rhombohedral AgTaO3 (silver tantalate) (space group R-3c, rhombohedral) was studied in LAK, where its E_form equals -2.39 eV/atom.
Within GLLB-SC, orthorhombic Si7 Sn3 (space group Imm2, orthorhombic) (remark: doubtful) is found to have an average electron effective mass of 0.29 m_0.